First-principles data

Within r2SCAN+rVV10, CsRb2SbCl6 (space group R3) is found to have a distance to the convex hull of 61 meV per atom, a cohesive energy of 3.13 eV per atom, a mass density of 2.88 g/cm³ and a spin-orbit-corrected formation energy per atom of -1.811 eV per atom.